First-principles data

1. Bi<sub>2</sub>SnHg in Pm-3m, #221: HSE06 density of states within about 0.4 eV of the Fermi level 0.481 states/eV per atom
2. In3Ga4BAs8 in P3m1: PET-OMAD-S (machine-learned potential) shear modulus (Hill average) 30.57 GPa, Young's modulus (Hill average) 78.83 GPa, elastic constant C11 100.3 GPa, elastic constant C12 45.76 GPa, elastic constant C13 32.98 GPa, elastic constant C33 140.0 GPa
3. Al<sub>2</sub>CoIr<sub>2</sub>MnTi<sub>2</sub> in P-4m2, #115: AM05 calculated band gap 0.00 eV
4. AgGaSe2 in P42/m, on the lattice of AuGaSe2: r2SCAN onset of strong absorption (10 per μm) 3.206 eV, reflectance at 589 nm 18.27 %, refractive index at 589 nm 2.493, extinction coefficient at 589 nm 0.000, refractive index at 193 nm 2.056, extinction coefficient at 193 nm 1.921; vs lab value: unstrained AgGaSe2 (chalcopyrite, I-42d): refractive index = 2.6 (mid-infrared)
5. ordered AgCNTe<sub>0.75</sub>S<sub>0.25</sub> in Pm, #6, (001) in-plane biaxial strain of +4.5%: HSE06 onset of strong absorption (10 per μm) 3.365 eV, reflectance at 589 nm 13.13 %, refractive index at 589 nm 2.137, refractive index at 193 nm 1.535, extinction coefficient at 193 nm 1.250
6. GaCuLa in P6<sub>3</sub>/mmc, #194: r2SCAN (remark: doubtful: it relaxed to a cell whose proportions differ from the given one's by over 8%) elastic constant C33 68.06 GPa, elastic constant C44 15.02 GPa, Poisson's ratio (Hill average) 0.388, longitudinal speed of sound in a polycrystal 3.703 km/s, transverse speed of sound in a polycrystal 1.586 km/s, elastic Debye temperature 188.7 K
7. GaNi<sub>2</sub>Mo in P4/mmm, #123: PET-OMat-S (machine-learned potential) volume 12.7 Å³ per atom
8. PdMn<sub>7</sub>N<sub>2</sub> in P4/mmm, #123: MACE-MPA-0 (machine-learned potential) (remark: not the ground state) lowest optical phonon at the zone centre (negative if imaginary) 87.36 cm⁻¹
9. chalcopyrite SnZnAs<sub>2</sub>, (001) in-plane biaxial strain of -1.5%: HSEsol calculated band gap 0.61 eV; vs lab value: unstrained SnZnAs2 (I-42d): band gap = 0.7 eV
10. ordered CuGa<sub>2</sub>S<sub>3</sub>I<sub>0.5</sub>Br<sub>0.5</sub> in P1, #1, at 4.5 GPa: HSE06 calculated smallest direct gap 2.390 eV
11. brannerite-type Ti<sub>2</sub>UO<sub>6</sub>: r2SCAN calculated band gap 0.51 eV
12. AgCsO<sub>2</sub> in Pmmm, #47: MACE-MPA-0 (machine-learned potential) shear modulus (Hill average) 15.72 GPa, Young's modulus (Hill average) 41.33 GPa, Poisson's ratio (Hill average) 0.314, longitudinal speed of sound in a polycrystal 3.235 km/s, transverse speed of sound in a polycrystal 1.684 km/s, elastic Debye temperature 205.2 K
13. Bi4S3Te3 in Cm, -3% biaxial strain in the (0001) plane: rev-vdW-DF2 (remark: doubtful: it relaxed to a cell whose proportions differ from the given one's by over 8%) energy relative to the unstrained cell 13.99 meV/atom, mean in-plane stress, positive in tension -2.551 GPa
14. Sn<sub>2</sub>Ga<sub>4</sub>La<sub>3</sub> in C2/m, #12: WC calculated band gap 0.00 eV
15. CrBiF<sub>6</sub> in R-3, #148: WC (remark: doubtful: it relaxed to a cell whose proportions differ from the given one's by over 8%) calculated band gap 1.71 eV
16. Pb<sub>2</sub>SnTeO<sub>4</sub>Br<sub>2</sub> in Amm2, #38, (100) in-plane biaxial strain of +1.2%: HSE06 lattice constant a 5.521 Å, lattice constant b 5.742 Å, lattice constant c 13.16 Å, density 7.041 g/cm³, mean distance to the nearest neighbour 2.382 Å, shortest distance from Te to its first shell of neighbours 1.994 Å
17. AgAuTi<sub>2</sub> in Pmma, #51: PET-OMAD-S (machine-learned potential) bulk modulus 138 GPa
18. MnSeO<sub>4</sub> in Cmcm, #63, -2.25% biaxial strain in (001), no Poisson relaxation: r2SCAN mean distance to the nearest neighbour 1.723 Å, shortest distance from O to its first shell of neighbours 1.635 Å, longest distance from O to its first shell of neighbours 1.673 Å
19. Ni<sub>10</sub>Pd<sub>4</sub>CoFe in C2/m, #12: BEEF-vdW density of states within about 0.4 eV of the Fermi level 1.223 states/eV per atom, spin polarisation near the Fermi level -57.68 %, largest spin moment on one atom 2.745 μB
20. C<sub>2</sub>N<sub>4</sub>O<sub>4</sub>S<sub>3</sub> in C2/c, #15: rVV10 formation energy 0.13 eV per atom
21. BiY<sub>2</sub>O<sub>2</sub> in I4/mmm, #139, at 7.5 GPa: r2SCAN volume 18.6 Å³ per atom
22. Ru<sub>5</sub>NiMoTi in Pmm2, #25: PET-OMat-S (machine-learned potential) formation energy -0.09 eV per atom
23. Bi<sub>5</sub>AlY<sub>4</sub> in I4/m, #87, at the lattice parameters of Y<sub>4</sub>AlSb<sub>5</sub>: PBEsol density of states within about 0.2 eV of the Fermi level 0.371 states/eV per atom
24. ordered Zr<sub>0.5</sub>Ti<sub>0.5</sub>GeO<sub>4</sub> in I-4, #82, +2.4% biaxial strain in (001), no Poisson relaxation: r2SCAN hole mass (harmonic mean over directions) 1.003 m_e, energy relative to the unstrained cell 21.08 meV/atom, mean in-plane stress, positive in tension 13.39 GPa